Computed values

According to r2SCAN+rVV10, the band of the skeletal bend at CH bonded to two C and Ru (2 modes per cell) at the reacting site before the step O-Ru(C5H5)(CO)2* + H2O → O-Ru(OH)(CO)2* + CpH (earlier: RuCpEt(CO)2 binds at O-H and loses Et as C2H6) on OH-terminated α-cristobalite SiO2(101) with 4.9 single Si-OH groups per nm² (A_cell = 1.6 nm²) (remark: such values missed their lab check in r2SCAN+rVV10) has an intensity-weighted mean harmonic frequency of 616 1/cm and a harmonic frequency with H replaced by D of 591 1/cm. At the rev-vdW-DF2 level, the band of the antisymmetric Si-H stretch of SiH3 bonded to Si (2 modes per cell) at the reacting site after the step SiH3Cl(g) → SiH3* + Cl* (at the two atoms of one dimer (bare Si and bare Si)) on otherwise H-covered Si(001)-2×1 (2.4 nm² cell) (remark: the product may have lower forms) shows an intensity-weighted mean harmonic frequency of 2149 1/cm. According to r2SCAN+rVV10, the band of the Si-N stretch of NH bonded to Hf and Si (one mode per cell) at the reacting site after the step N-H* + Hf(MeCp)2Me(OMe) → N-Hf(MeCp)2(OMe)* + CH4 on β-Si3N4(0001) (NH2: 6.0 nm⁻², NH: 6.0 nm⁻²) (A_cell = 1.5 nm²) (remark: such values missed their lab check in r2SCAN+rVV10; the product may have lower forms) has an ω_harm of 881 1/cm. At the HSE06 at r2SCAN's lattice level, Ga-site Na (NaGa) in gallium(III) nitride (charge -2, C3v symmetry, local vibrational mode: the 2nd highest of 7, mostly of atoms other than the defect's Na) (remark: may lie within the host's longitudinal optical band) shows a harmonic vibrational wavenumber of 774 1/cm. According to PBEsol, the band of the bend of OH bonded to two Hf (the highest in wavenumber of 4 such; one mode per cell) at the reacting site before the step O-H* + HfCl4 → O-HfCl3* + HCl on a-HfO2 with 6.7 surface OH sites per nm² (A_cell = 1.2 nm²) (remark: such values missed their lab check in r2SCAN+rVV10; one small patch, and a learned potential made the glass) has an ω_harm of 941 1/cm. According to r2SCAN+rVV10, the band of the antisymmetric Si-H stretch of SiH3 bonded to Si (4 modes per cell) at the reacting site after the step Si2H6(g) → SiH3* + SiH3* (at the two atoms of one dimer (bare Si and bare Si)) on otherwise H-saturated 2×1 Si0.75Ge0.25(001) surface (A_cell = 2.4 nm²) (remark: the product may have lower forms) has an intensity-weighted mean harmonic frequency of 2209 1/cm, an anharmonic vibrational frequency in the Morse approximation of 2132 1/cm and a harmonic frequency with H replaced by D of 1596 1/cm. At the rev-vdW-DF2 level, the band of the symmetric stretch of H bonded to Mo and Si (mixed with the antisymmetric stretch of H bonded to Mo and Si; 2 modes per cell) at the reacting site after the step SiH2Cl2 → SiH2Cl* + Cl* on adsorbate-free Mo(110) (A_cell = 1.1 nm²) (remark: such values missed their lab check in r2SCAN+rVV10; the product may have lower forms) shows an intensity-weighted mean harmonic frequency of 1486 1/cm. According to r2SCAN+rVV10, the band of the Mo-O stretch of O bonded to La and Mo (one mode per cell) at the reacting site after the step O-H* + MoO2Cl2 → O-MoO2Cl* + HCl on hexagonal La2O3(0001) hydroxylated to 10.0 OH groups per nm² (A_cell = 1.2 nm²) (remark: such values missed their lab check in r2SCAN+rVV10; one of several forms of this termination; the product may have lower forms) has an ω_harm of 892 1/cm and a harmonic frequency with H replaced by D of 884 1/cm. At the HSE06 level, W-site Re complexed with Se-site P (ReW–PSe) in 2H-tungsten(IV) selenide (2H polytype, at the measured lattice, charge 0, Cs symmetry, local vibrational mode: the highest of 3) shows a harmonic vibrational wavenumber of 394 1/cm. According to rev-vdW-DF2, the band of the Ru-O stretch of O bonded to three Ru and Ti (the higher in wavenumber of 2 such; one mode per cell) at the reacting site after the step Ti(NMe2)4 → Ti(NMe2)3* + NMe2* on Ru(0001), with a quarter layer of O in hcp hollows (2×2) (1.0 nm² cell) (remark: such values missed their lab check in r2SCAN+rVV10; the product may have lower forms) has an ω_harm of 459 1/cm. According to PBEsol at r2SCAN's lattice, Si-site Mg complexed with C-site Cl (MgSi–ClC) in 4H-carborundum (4H polytype, charge +1, Cs symmetry, local vibrational mode: the only one, mostly of atoms other than the defect's Mg) (remark: the structure may be metastable in r2SCAN; may lie within the host's longitudinal optical band) has a harmonic vibrational wavenumber of 953 1/cm. At the PBEsol level, the band of the bend of GeH bonded to three Ge (2 modes per cell) at the reacting site before the step Ge-H* + Hf(NEtMe)4 → Ge-NEtMe* + HfH(NEtMe)3 on Ge(100)-(2×1), with one H on each dimer atom (1.3 nm² cell) shows an intensity-weighted mean harmonic frequency of 527 1/cm.